Calculated properties

DFT (PBE) run on orthorhombic GaTiSb (space group Fdd2, orthorhombic), (1 0 0)-oriented surface, 6.7 Å film finished: average nearest-neighbor distance ⟨dNN⟩ = 2.703 angstrom, film thickness (nucleus to nucleus) = 5.766 angstrom, shortest interatomic distance = 2.627 angstrom
DFT (PBEsol) run on SiSn (space group R-3m), neutral Sn vacancy (next to 3 Si and 1 Sn), 32-atom cell, Si-rich (remark: doubtful) finished: ΔEf = 3.2 eV
DFT (LDA) run on Sn3SiGe4 (space group R3) finished: calculated E_gap = 0.0 eV
DFT (LDA) run on orthorhombic nickel monogermanide, (1 0 0)-oriented surface, 10.8 Å film finished: calculated E_gap = 0.0 eV
DFT (PBEsol) run on rhombohedral LaN3O6 (space group R3m, rhombohedral), N-site C, 6.67% C finished: cell length a = 10.51 angstrom, c-axis length = 4.254 angstrom, average distance from the impurity site to the 2 nearest atoms = 1.162 angstrom, relative change in volume per atom = 0.529 %
optB88-vdW run on Pt3Se4S2 (space group R3), sheet, 1 layer (remark: doubtful) finished: EA = 4.4 eV
PET-OMat-S+D3(BJ) (machine-learned potential) run on monoclinic ordered In0.375Ga0.125Al0.5P0.75As0.25 (space group Pm, monoclinic) finished: G_Hill = 37.58 GPa, Young's modulus E in the Hill approximation = 96.32 GPa, largest normal-mode wavenumber at the simulation cell's Brillouin-zone center = 442.5 cm-1, energy relative to the composition-weighted average of Ga2Al2P3As and In2Al2P3As in their Pm forms = 8.594 meV atom⁻¹
CHGNet 0.3.0 (machine-learned potential) run on trigonal ordered Mg0.5Zn0.5O (space group P3m1, trigonal), (11-20)-oriented surface, 4.9 Å film finished: surface energy γ = 1.0 J/m^2